First-principles data

| crystal | space group | system | functional | remark | electron affinity [eV] |
|---|---|---|---|---|---|
| ditin trioxide | - | point defect Sb_Sn (6-fold site) in a sheet, 1-in-12 replacement | DFT (PBEsol) | - | 4.07 |
| ordered Mg0.5Hg0.5Se | I-42d, #122 | (110) face, 6.4 Å thin film | DFT (PBEsol) | - | 4.12 |
| BiInS3 | Pnma, #62 | (001) face, 13.0 Å thin film | DFT (r2SCAN) | - | 4.17 |
| BN2Sc | P3m1, #156 | (11-20) face, 6.1 Å thin film | hybrid DFT (HSE06) | - | 1.27 |
| SnGe2Si2 | C2/m | (001) surface, 11.0 Å film, hydrogen-capped | hybrid DFT (HSE06) | - | 3.42 |
| ScSbTe3 | Pnma | (010) surface, 4.2 Å film | DFT (PBEsol) | - | 4.31 |
| ScSe2 | - | point defect Zr_Sc in a sheet, 1-in-12 replacement | DFT (PBEsol) | - | 5.01 |
| rock salt lead polonide | - | (110) face, 9.3 Å thin film | TASK | - | 3.26 |
| aluminum oxide chloride | - | neutral point defect V_Cl in a sheet, 24 atoms per supercell | MS2 | doubtful | 4.34 |
| Zr2TiO6 | P42/mnm | (100) surface, 9.5 Å film | DFT (r2SCAN) | - | 4.45 |
| CCsNSe | Pnma, #62 | (010) face, 6.3 Å thin film | DFT (PBEsol) | - | 1.49 |
| Ga5NP4 | Imm2, #44 | (100) face, 7.4 Å thin film | DFT (r2SCAN) | - | 3.91 |
| Ag2GeS3 | Cc, #9 | (010) face, 6.0 Å thin film | r²SCAN+D3(BJ)-ATM | - | 4.57 |
| SbTeCl | P3m1 | sheet, 2 layers | HISS+SOC | doubtful | 6.63 |
| ZrF4 | Ccce | sheet, 3 layers | HSE06+D3 | - | 3.62 |
| Ge2Sn | Imma, #74 | (001) face, d_slab = 12.0 Å, hydrogen termination | DFT (r2SCAN) | - | 4.01 |